DFT results

We ran harmonic transition-state theory on optB88-vdW//rev-vdW-DF2 on the reaction NH3* → NH2* + H* on Rh(100) (remark: the same calculation in rev-vdW-DF2 missed its lab check on barriers) and found that its log10 of the forward rate constant in s⁻¹ (200 °C) is 2.4, its log10 of the forward rate constant in s⁻¹ (300 °C) is 4.1, its log10 of the forward rate constant in s⁻¹ (400 °C) is 5.2, its log10 of the backward rate constant in s⁻¹ (300 °C, per site at unit coverages) is 2.9 and its log10 of the reaction probability per collision from the gas (300 °C) is -1.4.

We ran harmonic transition-state theory on optB88-vdW//rev-vdW-DF2 on *Ir(CH2CHCH2)(CO)3 → *Ir(CH2CCH2)(CO)3 + *H on Ir(211) predosed with hydrogen to 5.5 atoms nm⁻² (1.82 nm² cell) (remark: the same calculation in rev-vdW-DF2 missed its lab check on clean surfaces' barriers; an adsorbed state may be short-lived; it may split as it lands; may be too fast, as any rise to the separated fragments isn't counted) and found that its log10 of the forward rate constant in s⁻¹ (200 °C) is 9.3, its log10 of the forward rate constant in s⁻¹ (300 °C) is 9.8 and its log10 of the forward rate constant in s⁻¹ (400 °C) is 10.1.

We ran harmonic transition-state theory on r2SCAN+rVV10//rev-vdW-DF2 on the reaction Ru(CH2CHCHCH2)(PhEt)* + O* → Ru(PhEt)* + CH2CHCHCH2O* on Ru(10-11) (PhEt: ethylbenzene) (remark: the same calculation in rev-vdW-DF2 missed its lab check on barriers; an adsorbate's ring lies on the surface, and has nearly left its metal; the barrier may be far too high, as the path may not begin at the reactant's lowest pose; an earlier saddle may be higher) and found that its log10 of the forward rate constant in s⁻¹ (200 °C, per site at unit coverages) is -12.5, its log10 of the forward rate constant in s⁻¹ (300 °C, per site at unit coverages) is -7.9 and its log10 of the forward rate constant in s⁻¹ (400 °C, per site at unit coverages) is -4.7.

When the reaction MoO2Cl2* + B* → MoO2Cl* + BCl* on Mo(110) precovered with 23.2 B per nm² (1.12 nm² cell) is calculated with harmonic transition-state theory on RPBE//rev-vdW-DF2 (remark: the barrier may be far too high, as the path may not begin at the reactant's lowest pose; may be too fast, as any rise to the separated fragments isn't counted), the log10 of the forward rate constant in s⁻¹ (200 °C, per site at unit coverages) is -0.3, the log10 of the forward rate constant in s⁻¹ (300 °C, per site at unit coverages) is 2.0 and the log10 of the forward rate constant in s⁻¹ (400 °C, per site at unit coverages) is 3.5.

We ran harmonic transition-state theory on RPBE//rev-vdW-DF2 on the reaction RuCl4* → RuCl3* + Cl* on Ru/Si-terminated CsCl-type RuSi(110) with 4.1 N(CH3)2 per nm² preadsorbed (0.97 nm² cell) (remark: the surface itself rearranges; the layer rearranges into a higher form than its reference, and a lower one may exist; an adsorbed state may be short-lived; the saddle has no imaginary mode on a rigid slab; may be too fast, as any rise to the separated fragments isn't counted; the reactant is unbound in this method, so this means little) and found that its log10 of the forward rate constant in s⁻¹ (200 °C) is 13.0, its log10 of the forward rate constant in s⁻¹ (300 °C) is 13.1 and its log10 of the forward rate constant in s⁻¹ (400 °C) is 13.1.

When bond scission in CoH(PF3)4* to give CoH(PF3)3* and PF3* on Si-terminated CoSi2(111) with a pre-existing I adlayer of 4.7 atoms per nm² (1.49 nm² cell) is calculated with harmonic transition-state theory on optB88-vdW//rev-vdW-DF2 (remark: the same calculation in rev-vdW-DF2 missed its lab check on clean surfaces' barriers; only an estimate, as no saddle converged; may be too fast, as any rise to the separated fragments isn't counted), the log10 of the forward rate constant in s⁻¹ (200 °C) is -5.1, the log10 of the forward rate constant in s⁻¹ (300 °C) is -1.8, the log10 of the forward rate constant in s⁻¹ (400 °C) is 0.6 and the log10 of the reaction probability per collision from the gas (300 °C, if the layer doesn't block it) is -13.8.

When the reaction Ti(N(CH3)2)4* → Ti(N(CH3)2)3* + N(CH3)2* on Si-terminated C54-TiSi2(111) precovered with 3.9 N(CH3)2 per nm² (1.82 nm² cell) is calculated with harmonic transition-state theory on r2SCAN+rVV10//rev-vdW-DF2 (remark: the same calculation in rev-vdW-DF2 missed its lab check on clean surfaces' barriers; the search may have missed a lower arrangement of the layer; may be too fast, as any rise to the separated fragments isn't counted), the log10 of the forward rate constant in s⁻¹ (200 °C) is -14.5, the log10 of the forward rate constant in s⁻¹ (300 °C) is -10.1, the log10 of the forward rate constant in s⁻¹ (400 °C) is -7.0 and the log10 of the reaction probability per collision from the gas (300 °C, if the layer doesn't block it) is -23.4.

When the reaction AlF3* → AlF2* + F* on Al-terminated NiAl(100) is calculated with harmonic transition-state theory on RPBE//rev-vdW-DF2, the log10 of the forward rate constant in s⁻¹ (200 °C) is 8.9, the log10 of the forward rate constant in s⁻¹ (300 °C) is 9.6, the log10 of the forward rate constant in s⁻¹ (400 °C) is 10.2, the log10 of the backward rate constant in s⁻¹ (300 °C, per site at unit coverages) is 8.6 and the log10 of the reaction probability per collision from the gas (300 °C) is 0.0.